r2SCAN+rVV10 gives AlCl3 on the fluorinated (0001) surface of wurtzite ZnO, bridging F density 5.6 nm⁻² (undissociated, 0.92 molecules/nm²) (remark: partly dissociated, with a bond stretched by over 18%; the slab has an unscreened polarization field; at best metastable, as a reacted form is lower in r2SCAN+rVV10; a bond of the surface opens) a shortest Cl-Zn bond length between adsorbate and surface of 2.26 angstrom, a shortest Al-F bond length between adsorbate and surface of 1.73 angstrom and a largest change in Al–Cl bond distance upon adsorption of 0.506 angstrom.
r2SCAN+rVV10 predicts that BCl3 on an a-InGaZnO4 surface with an OH density of 6.9 nm⁻² (undissociated, 0.86 molecules/nm²) (remark: one small patch, and a learned potential made the glass; the surface is metastable, as it has a lower form; a bond of the surface opens) has a shortest Cl-Zn bond length between adsorbate and surface of 2.42 angstrom, a shortest B-O bond length between adsorbate and surface of 1.37 angstrom, a shortest O-H···Cl hydrogen bond length, from surface H to acceptor Cl of 2.30 angstrom and a largest change in B–Cl bond distance upon adsorption of 0.270 angstrom.